DFT results

When a surface O atom (bonded to 3 Hf, and to Hf of the adsorbate; 2.7 Å below the adsorbate-free surface's top heavy atom) beside the adsorbed product of the step O-Hf(NEtMe)3* + H2O → O-Hf(NEtMe)2(OH)* + HNEtMe (earlier: Hf(NEtMe)4 binds at O-H and loses NEtMe as HNEtMe) on amorphous HfO2 with 6.7 OH per nm² (coverage 0.84 per nm²) is calculated with r2SCAN+rVV10 (remark: one small patch, and a learned potential made the glass; the product may have lower forms), the shortest O–Hf bond length is 2.03 Å, the d$_{max}$(O–Hf) is 2.21 Å and the length of the O-Hf bond to the adsorbed species is 2.25 Å.